| formula | symmetry | method | volume [Å³/atom] |
|---|---|---|---|
| In3GaS4Te2 | Cm, monoclinic | SevenNet-0 (machine-learned potential) | 30.2 |